First-principles data

Crystal  Symmetry  Functional  Bulk modulus [GPa]
Ni$_8$Si  #139  r²SCAN  224
LiGeSi2As3  C2/m  r2SCAN+rVV10  33
LaCu$_3$  #71  r2SCAN+rVV10  91
Ge$_9$As  #160  r2SCAN+rVV10  67
Ti$_{16}$Cu$_{11}$P$_{16}$S$_8$  #164  r²SCAN  119
Mg2Ni21B6  Fm-3m  r²SCAN  220
zinc azide  #5  r2SCAN+rVV10  25
PbZn$_{31}$S$_{32}$  #215  r²SCAN  76
NiZrTe2  P-3m1  r²SCAN  92
Hf$_2$NbWC$_4$  #59  r²SCAN  299
TlBa$_2$TaNb$_2$O$_{10}$  #63  r²SCAN  93
MgInGaS$_4$  #91  r2SCAN+rVV10  83
ZnSc$_3$InGa$_4$TiO$_{15}$  #4  r²SCAN  191
RbSc$_2$Hf$_5$N$_8$  #164  r²SCAN  189
GaAl3Ge4As4O24  Cmm2  r2SCAN+rVV10  251
Au7Al4S10  Ibam  r²SCAN  25
Ti$_2$MoSi$_2$  #127  r²SCAN  182
La8Bi7IO32  P1  r²SCAN  115
Yb$_2$LuNbO$_6$  #14  r²SCAN  168
Al$_2$TiSe$_4$  #164  r2SCAN+rVV10  37
Ca$_3$AlO  #221  r²SCAN  55
NaSc2Ti4Nb4N11  P-3m1  r²SCAN  246
U$_2$V$_2$O$_9$(SeO$_4$)$_2$  #2  r2SCAN+rVV10  27
NbMo$_3$Co$_4$Si$_4$  #5  r²SCAN  256